Computed values

According to PET-OMat-S (machine-learned potential), AgIn5 [Cmmm] (-0.8% biaxial strain in the (100) plane) (remark: doubtful: it relaxed to a cell whose proportions differ from the given one's by over 8%) has an energy difference ΔE with respect to the unstrained lattice of 0.289 meV per atom and a ⟨σ∥⟩ (tension positive) of -0.162 GPa.
At the r²SCAN+SOC level, Cr2TiHf3Si4 [Amm2] (+2% uniaxial strain parallel to [100]) shows a density of states within about 0.2 eV of the Fermi energy of 0.488 states/eV per atom.
According to HSE06, Al2CdO4 [P-42m] has a stiffness matrix element C33 of 186.9 GPa, a stiffness matrix element C44 of 37.55 GPa and a polycrystalline Poisson's ratio ν (Hill average) of 0.334.
According to PBEsol, Cu2Au8Mn [C2/m] has a cell length a of 14.17 angstrom, a unit-cell edge length b of 4.037 angstrom, a c of 6.383 angstrom, a calculated density of 16.80 g/cm3, a mean nearest-neighbour (NN) spacing of 2.713 angstrom and a cell angle beta (conventional cell) of 107.8 °.